Simulation summary

LDA predicts that Zr2Br3Cl5 (space group P1) (-2% biaxial strain in the (001) plane) has a calculated bandgap of 2.96 eV.
PBE+D3(BJ) predicts that ZrSnTe4 (space group P2/m) (+2% uniaxial strain along [001]) has a calculated bandgap of 0.00 eV.